{"compound": "cubic Cu₃Au(111)/tetragonal TeO₂(100)", "method": "r²SCAN+rVV10 with HSE06 band edges", "remark": "this method failed a lab check: a barrier's change between two metals on one substrate", "electron barrier [eV]": 1.61, "hole barrier [eV]": 2.52}
{"compound": "Fm-3m Au(100) on Cmcm BaZnOS(010)", "method": "r²SCAN+rVV10 with HSE06 band edges", "remark": "this method failed a lab check: a barrier's change between two metals on one substrate", "electron barrier [eV]": 1.30, "hole barrier [eV]": 2.08}
{"compound": "cubic Rb₂O(100)/hexagonal MoSe₂(0001) heterojunction, coincidence cell 2", "method": "r²SCAN+rVV10 with HSE06 band edges", "valence offset (film less substrate) [eV]": 0.332, "conduction offset (film less substrate) [eV]": 1.68}
{"compound": "fcc Ag(111)/olivine-type Ca₂GeO₄(010) junction, coincidence cell 2", "method": "r²SCAN+rVV10", "remark": "this method failed a lab check: work of separation", "work of separation [J/m²]": 0.655}